When a Cs5Ca2Sn2Cl13(001) slab [I4mm, #107] is calculated with r²SCAN+rVV10, the surface energy is 0.15 J/m2.

When a LiBa2Si3(0001) slab [P6/mmm, #191] is calculated with DFT-PBE, the surface energy is 0.77 J/m2.

When a Zn2GeS4(110) slab [I-4, #82] is calculated with r²SCAN+rVV10, the surface energy is 0.81 J/m2.

We ran DFT-r2SCAN on a BaPtP(210) slab [P213, #198] and found that its surface energy is 0.72 J/m2.

When the (111) surface of L12 TaIr3 [Pm-3m] is calculated with DFT-PBE, the surface energy is 2.67 J/m2.

We ran DFT-r2SCAN on a MoGa4(321) slab [Im-3m, #229] and found that its surface energy is 1.47 J/m2.

We ran DFT-PBE on the (100) surface of PtIn2 [I4/mcm] and found that its surface energy is 0.70 J/m2.

When a CaPtAlSi2(101) slab [I4mm, #107] is calculated with DFT-r2SCAN, the surface energy is 1.08 J/m2.

When a NaZr2Pt3(010) slab [Cmcm, #63] is calculated with r²SCAN+rVV10, the surface energy is 0.45 J/m2.

We ran r²SCAN+rVV10 on an AgScSe2(10-12) slab [P-3m1, #164] and found that its surface energy is 0.54 J/m2.

We ran DFT-PBE on a NiS(111) slab [F-43m, #216] (NSP calculation) and found that its surface energy is 0.27 J/m2.

When the (10-10) surface of Au3P2 [R-3m] is calculated with DFT-r2SCAN, the surface energy is 0.87 J/m2.

We ran r²SCAN+rVV10 on the (101) surface of NiRhP [P4/nmm] (no spin) and found that its surface energy is 2.17 J/m2.

When an AlAcO3(110) slab [Pm-3m, #221] is calculated with DFT-r2SCAN, the surface energy is 1.77 J/m2.

We ran DFT-r2SCAN on a LaRuGe(001) slab [P4/nmm, #129] and found that its surface energy is 0.42 J/m2.

When a Cs2CaHf11N16(0001) slab [P-3m1, #164] is calculated with DFT-r2SCAN, the surface energy is 0.23 J/m2.

We ran r²SCAN+rVV10 on a BaAlSiH(01-11) slab [P3m1, #156] (remark: may be polar) and found that its surface energy is 1.03 J/m2.

We ran DFT-r2SCAN on a RbKAl2Ge2(001) slab [P4mm, #99] and found that its surface energy is 0.08 J/m2.

When an AcPd2Pb(001) slab [Pmma, #51] is calculated with r²SCAN+rVV10, the surface energy is 0.63 J/m2.

When a HfTa(211) slab [Pm-3m, #221] is calculated with DFT-PBE, the surface energy is 1.91 J/m2.

We ran DFT-r2SCAN on an α-Ga2O3(0001) slab and found that its surface energy is 1.23 J/m2.

When a Ca2CuNiN2(001) slab [P42/mnm, #136] (different surface termination) is calculated with DFT-r2SCAN, the surface energy is 1.70 J/m2.

When the (111) surface of LuPtSn [F-43m] is calculated with r²SCAN+rVV10, the surface energy is 1.45 J/m2.

When a BaCd2Sb2(01-13) slab [P-3m1, #164] is calculated with r²SCAN+rVV10, the surface energy is 0.61 J/m2.

When a Rb3Sr2Pd6Ge6(001) slab [I4/mmm, #139] is calculated with r²SCAN+rVV10, the surface energy is 0.12 J/m2.

We ran DFT-r2SCAN on the (100) surface of K4Zr6SbTe11 [Pm] and found that its surface energy is 0.29 J/m2.

When a CaLa3Ru2(11-20) slab [P6/mmm, #191] is calculated with DFT-r2SCAN, the surface energy is 0.54 J/m2.

When a rock salt YO(100) slab is calculated with DFT-PBE, the surface energy is 0.72 J/m2.

When a SrPd2As2(112) slab [I4/mmm, #139] is calculated with DFT-r2SCAN, the surface energy is 0.69 J/m2.

When a Ba3PN(100) slab [P21/c, #14] is calculated with r²SCAN+rVV10, the surface energy is 0.52 J/m2.

We ran DFT-r2SCAN on a Ba3WO6(100) slab [Fm-3m, #225] (remark: perhaps lowered by a distortion) and found that its surface energy is 0.48 J/m2.

We ran DFT-r2SCAN on a ZnMo6S8(001) slab [P1, #1] and found that its surface energy is 0.44 J/m2.